Simulation summary

K4LaAc3Te8 in R-3m by r2SCAN+rVV10 → formation energy -1.8 eV per atom
LaPd2SiP in I4mm by DFT (r2SCAN) → formation energy -1.1 eV per atom